Calculated properties

With HSE06 on r2SCAN geometries, we obtain for an O atom (bonded to 4 Zn; 3.87 Å from the defect) at interstitial H (charge -1; as a hydroxyl; nearest metals Zn at 2.4 Å, Zn at 2.5 Å, Zn at 2.5 Å, Zn at 2.8 Å and Zn at 3.1 Å) in non-crystalline Ga-Zn oxide of metal composition Ga:Zn = 1:5 (remark: such values missed their lab check; a learned potential made the glass; it may ionize in a larger cell; metals trap two of the electrons, and in HSE06 such forms are almost never as stable as charge +1) a ¹⁷O quadrupolar coupling constant C_Q of -1.69 MHz.